{"compound": "monoclinic Zn3Ni2Hf2 (100)", "space_group": "C2/m", "system": "12.3 Å film", "method": "optPBE-vdW", "WF [eV]": 4.04}
{"compound": "hexagonal Nb2CN (11-20)", "space_group": "P-6m2", "system": "6.0 Å film", "method": "hybrid DFT (HSE06)", "WF [eV]": 3.93}